DFT results

clean Ru(0001), isopropanol adsorbed, 1.01 nm² of surface per supercell
functional: r²SCAN+rVV10
nearest-neighbour distance from the molecule's O to surface Ru: 2.24 Å
total Bader charge of the adsorbed molecule: 0.02 e